Computed values

CdPd2(PO4)2 [Fddd, No. 70] / r2SCAN shifted to the HSE06 gap / index of refraction along a at a wavelength of 589 nm 2.07 / index of refraction along b at a wavelength of 589 nm 1.95 / refractive index along the c axis at 589 nm 2.03
Ra2NdCu2NbO8 [P4/mmm, No. 123] / r2SCAN shifted to the HSE06 gap / ordinary refractive index at 589 nm 2.60 / refractive index along the c axis at 589 nm 2.15
KLi2SbI6 [R-3, No. 148] / r2SCAN+rVV10 shifted to the HSE06 gap / ordinary refractive index at 589 nm 2.42 / refractive index along the c axis at 589 nm 2.30
NaSr2LaSe4 [P2/m, No. 10] / r2SCAN+rVV10 shifted to the HSE06 gap / n (λ = 589 nm, E at 44° to a) 2.39 / index of refraction along b at a wavelength of 589 nm 2.42 / 589 nm refractive index for polarization 25° off the c-axis 2.48
IrPSe [Pmn2_1, No. 31] / r2SCAN shifted to the HSE06 gap / index of refraction along a at a wavelength of 589 nm 4.07 / index of refraction along b at a wavelength of 589 nm 4.45 / refractive index along the c axis at 589 nm 4.10
ZnV2Te2O10 [P-1, No. 2] / r2SCAN shifted to the HSE06 gap / n (λ = 589 nm, E at 37° to a) 2.35 / n (λ = 589 nm, E at 54° to a) 2.47 / refractive index for 589 nm light polarised at an angle of 36° to the b-axis 2.66
CaTiGe2O7 [C2] / r2SCAN shifted to the HSE06 gap / 589 nm refractive index for polarization 20° off the c-axis 1.91 / index of refraction along b at a wavelength of 589 nm 1.92 / n (λ = 589 nm, E at 31° to a) 1.96
Tl3Ca2TaS6 [C2/m, No. 12] / r2SCAN+rVV10 shifted to the HSE06 gap / index of refraction along b at a wavelength of 589 nm 3.19 / n (λ = 589 nm, E at 7° to a) 3.35 / n (λ = 589 nm, E nearly ⊥ ab) 4.39
KAcS2 [R-3m] / r2SCAN+rVV10 shifted to the HSE06 gap / ordinary refractive index at 589 nm 2.19 / refractive index along the c axis at 589 nm 2.07
Tl2HgNpI6 [R3, No. 146] / r2SCAN+rVV10 shifted to the HSE06 gap / ordinary refractive index at 589 nm 2.29 / refractive index along the c axis at 589 nm 2.36
C3H7ClN6 [C2/m, No. 12] / r2SCAN+rVV10 shifted to the HSE06 gap / n (λ = 589 nm, E nearly ⊥ ab) 1.55 / n (λ = 589 nm, E at 4° to a) 1.86 / index of refraction along b at a wavelength of 589 nm 1.93
SrCdSbBr [R-3m, No. 166] / r2SCAN+rVV10 shifted to the HSE06 gap / ordinary refractive index at 589 nm 3.37 / refractive index along the c axis at 589 nm 2.96
C12H10Br2Se2 [P2_1, No. 4] / r2SCAN+rVV10 shifted to the HSE06 gap / 589 nm refractive index for polarization 4° off the c-axis 2.08 / index of refraction along b at a wavelength of 589 nm 2.38 / principal refractive index at 589 nm (axis close to the bc-plane normal) 2.44
C12H20CuN10O6 [P-1] / r2SCAN+rVV10 shifted to the HSE06 gap / n (λ = 589 nm, E at 47° to a) 1.48 / refractive index for 589 nm light polarised at an angle of 23° to the b-axis 1.81 / 589 nm refractive index for polarization 50° off the c-axis 1.84
Rb2BePo2 [Ibam, No. 72] / r2SCAN+rVV10 shifted to the HSE06 gap / index of refraction along a at a wavelength of 589 nm 2.47 / index of refraction along b at a wavelength of 589 nm 2.51 / refractive index along the c axis at 589 nm 2.62
CuAuIn2S4 [Fmm2] / r2SCAN shifted to the HSE06 gap / index of refraction along a at a wavelength of 589 nm 3.09 / index of refraction along b at a wavelength of 589 nm 2.70 / refractive index along the c axis at 589 nm 3.07
Cs2BaPu2O7 [I4/mmm, No. 139] / r2SCAN shifted to the HSE06 gap / ordinary refractive index at 589 nm 2.11 / refractive index along the c axis at 589 nm 2.15
C17H18N2S2 [P-1] / r2SCAN+rVV10 shifted to the HSE06 gap / n (λ = 589 nm, E at 32° to a) 1.69 / refractive index for 589 nm light polarised at an angle of 38° to the b-axis 1.91 / 589 nm refractive index for polarization 28° off the c-axis 2.04
NaCoNp2O8 [Cmmm, No. 65] / r2SCAN shifted to the HSE06 gap / index of refraction along a at a wavelength of 589 nm 2.42 / index of refraction along b at a wavelength of 589 nm 2.52 / refractive index along the c axis at 589 nm 2.46
MgGaRhO4 [P4_122, No. 91] / r2SCAN shifted to the HSE06 gap / ordinary refractive index at 589 nm 2.17 / refractive index along the c axis at 589 nm 2.18
LiBaSbS3 [Pbam] / r2SCAN+rVV10 shifted to the HSE06 gap / index of refraction along a at a wavelength of 589 nm 2.46 / index of refraction along b at a wavelength of 589 nm 2.42 / refractive index along the c axis at 589 nm 2.45
LiErSeS [R3m, No. 160] / r2SCAN shifted to the HSE06 gap / ordinary refractive index at 589 nm 2.57 / refractive index along the c axis at 589 nm 2.43
LiCrCl4 [Imma, No. 74] / r2SCAN+U shifted to the HSE06 gap / index of refraction along a at a wavelength of 589 nm 1.93 / index of refraction along b at a wavelength of 589 nm 1.84 / refractive index along the c axis at 589 nm 1.95
AgCrTiS4 [P2/m] / r2SCAN shifted to the HSE06 gap / index of refraction along b at a wavelength of 589 nm 3.13 / 589 nm refractive index for polarization 18° off the c-axis 3.27 / n (λ = 589 nm, E at 19° to a) 4.21
C8H12CuN6O4 [P-1, No. 2] / r2SCAN+rVV10 shifted to the HSE06 gap / refractive index for 589 nm light polarised at an angle of 39° to the b-axis 1.65 / 589 nm refractive index for polarization 39° off the c-axis 1.71 / n (λ = 589 nm, E at 15° to a) 1.82
Li5AmO6 [C2/m, No. 12] / r2SCAN shifted to the HSE06 gap / 589 nm refractive index for polarization 29° off the c-axis 2.37 / index of refraction along b at a wavelength of 589 nm 2.40 / n (λ = 589 nm, E at 11° to a) 2.54
K7O2Br3 [I4/mmm] / r2SCAN+rVV10 shifted to the HSE06 gap / ordinary refractive index at 589 nm 1.68 / refractive index along the c axis at 589 nm 1.69
SrAcNpN4 [I4mm] / r2SCAN shifted to the HSE06 gap / ordinary refractive index at 589 nm 3.70 / refractive index along the c axis at 589 nm 3.35
W3MoTe8 [P-6m2, No. 187] / r2SCAN shifted to the HSE06 gap+SOC / ordinary refractive index at 589 nm 4.64 / refractive index along the c axis at 589 nm 3.87
Sr3GeO5 [I4/mcm, No. 140] / r2SCAN shifted to the HSE06 gap / ordinary refractive index at 589 nm 1.84 / refractive index along the c axis at 589 nm 1.85
KBiIF3 [C2/m, No. 12] / r2SCAN shifted to the HSE06 gap / n (λ = 589 nm, E nearly ⊥ ab) 1.93 / n (λ = 589 nm, E at 7° to a) 2.00 / index of refraction along b at a wavelength of 589 nm 2.07
InPS4 [C2221] / r2SCAN+rVV10 shifted to the HSE06 gap / index of refraction along a at a wavelength of 589 nm 2.50 / index of refraction along b at a wavelength of 589 nm 2.59 / refractive index along the c axis at 589 nm 2.58 [expt.: InPS4 (I-4): refractive index 2.3495 (at 643.8 nm, in the basal plane), refractive index 2.4518 (at 577 nm, along c)]